YTaBi2O8 in Imm2
functional: DFT-PBEsol
electron effective mass: 0.64 m_e

C6H2B2Cl2O4 in P-1
functional: DFT (LDA)
electron effective mass: 1.75 m_e

CsScTe2 in P63/mmc, on the lattice of RbScTe2
functional: DFT (LDA)
electron effective mass: 0.46 m_e

Cd3HgS4 in Amm2, ε_biax = +1.5% in the (010) plane, all other strains zero
functional: DFT-PBEsol
electron effective mass: 0.09 m_e

KZnInCl6 in P312
functional: DFT-PBEsol
electron effective mass: 0.63 m_e

β-tridymite silicon dioxide, applied [11-20]–[0001] shear of +1.5%
functional: DFT-HSE06
electron effective mass: 0.60 m_e
observed: SiO2 (amorphous): electron mass 0.5 m_e (film, tunnelling effective mass, thermally grown thin oxide, Fowler-Nordheim tunnelling)

silver tricyanomethanide in Ima2, pressurized to 2 GPa
functional: MS1
remark: doubtful
electron effective mass: 3.35 m_e

BeCu2ZrS4 in I-42m
functional: DFT (LDA)
electron effective mass: 1.04 m_e

InGaS3 in Cmc21, +2.4% biaxial strain in the (010) plane, other dimensions held
functional: PBEsol+D3
electron effective mass: 0.19 m_e

α-cristobalite GeO2 in P41212
functional: DFT-HSE06
electron effective mass: 0.45 m_e

ZrTiSnS6 in R3
functional: rev-vdW-DF2
remark: doubtful: the gap is so narrow that the bands may be inverted
electron effective mass: 0.79 m_e

PbZrN2 in I-42d
functional: DFT-HSE06
electron effective mass: 0.46 m_e

Al3NP2 in P3m1
functional: DFT-r2SCAN
electron effective mass: 0.21 m_e

Co2BiAsS2 in P2_1
functional: vdW-DF-C09
remark: doubtful
electron effective mass: 0.72 m_e

C10F4N4S4 in P2_1/c
functional: rVV10
electron effective mass: 4.10 m_e

Cu2PbSnSeTe3 in Ama2
functional: DFT-r2SCAN
electron effective mass: 0.66 m_e

SrAg2Te2 in I4/mmm
functional: HISS
electron effective mass: 0.24 m_e

Ca3Mg2Cu2As4 in P-3m1
functional: DFT-PBEsol
remark: doubtful: the gap is so narrow that the bands may be inverted
electron effective mass: 0.39 m_e

K4Pt2Te3Se in Cm, +1.6% equibiaxial strain in (100)
functional: AM05
remark: doubtful
electron effective mass: 0.40 m_e

CdBe3Se2Te2 in R3m
functional: DFT-PBEsol
electron effective mass: 0.18 m_e

LiCd2GaTe4 in I-42m
functional: DFT-HSE06
electron effective mass: 0.16 m_e

MgB2Se4 in I4/m
functional: DFT-r2SCAN
electron effective mass: 0.49 m_e

C2H8ClN5O in P-1, [001] axis strained uniaxially by -3%
functional: DFT (LDA)
remark: doubtful
electron effective mass: 6.07 m_e

C2Sb2O6S2 in C2/c, at 6 GPa
functional: optB88-vdW
remark: doubtful
electron effective mass: 1.16 m_e

RbCNS in Pbcm
functional: DFT (LDA)
remark: doubtful
electron effective mass: 1.17 m_e

Cs2GeClBr5 in I4mm
functional: DFT-HSE06
electron effective mass: 0.52 m_e

Sr2Ca2Sb2Se in I4/mmm
functional: DFT-PBEsol
electron effective mass: 0.26 m_e

SrLa2PbO6 in R-3
functional: mBJ
electron effective mass: 0.86 m_e

SiSn in I-4, ε_biax = +1.6% in the (001) plane, all other strains zero
functional: DFT (LDA)
remark: doubtful
electron effective mass: 0.12 m_e

Sb2S7 in P-1
functional: SG4
electron effective mass: 0.79 m_e

BaTa2S6 in C2/m, -1% equibiaxial strain in (100)
functional: DFT-r2SCAN
electron effective mass: 0.86 m_e

C2HCl5 in Pnma
functional: DFT (LDA)
electron effective mass: 2.12 m_e